Calculated properties

A neutral missing Si atom (v_Si) in Pd5Y2Si2 (space group P4/mmm) (calculated in a cell of 36 atoms) was studied in PBEsol, where its density of states within about 0.4 eV of the Fermi level equals 0.376 states/eV per atom.
Within r2SCAN, a neutral missing Sr atom (v_Sr) in Bi2ZnSr (space group I4/mmm) (calculated in a cell of 32 atoms) is found to have a density of states within about 0.4 eV of the Fermi level of 0.280 states/eV per atom.
Within LAK, Y2VIrRh2 (space group C2/m) is found to have a density of states within about 0.4 eV of the Fermi level of 0.547 states/eV per atom.
An Ir substitutional on Si (Ir_Si) in 1T-silicon ditelluride (1 out of 9) was studied in LDA, where its density of states within about 0.4 eV of the Fermi level equals 0.451 states/eV per atom.
Within r2SCAN+rVV10+SOC, a Zn substitutional on In (Zn_In) (next to 2 Ca, 8 In and 2 Rh) in In4RhCa (space group Pmma) (1 out of 16) is found to have a density of states within about 0.4 eV of the Fermi level of 0.295 states/eV per atom.
A Sb substitutional on Te (Sb_Te) (site 3 of 3) in SnHfS2Te2 (space group Cm) (1 out of 12) was studied in r2SCAN (remark: doubtful: the average over energy may be far from the value at the Fermi level itself, and can even change the other way), where its density of states within about 0.4 eV of the Fermi level equals 0.221 states/eV per atom.
Within HSE06, a neutral Sn antisite on the Te site (Sn_Te) (next to 2 Hg, 1 Pb and 3 Sn) in HgSn3Pb2Te6 (space group P-1) (calculated in a cell of 36 atoms) is found to have a density of states within about 0.4 eV of the Fermi level of 0.222 states/eV per atom.
Within PBEsol, a Ga substitutional on Sn (Ga_Sn) in SnIrZr (space group P-62c) (1 out of 12) is found to have a density of states within about 0.4 eV of the Fermi level of 0.382 states/eV per atom.